* ThCu2Sn2 (I4/mmm), no spin: r2SCAN+rVV10 density 9.55 g/cm³, cohesive energy 4.66 eV/atom, states at Fermi level 0.335 per eV per atom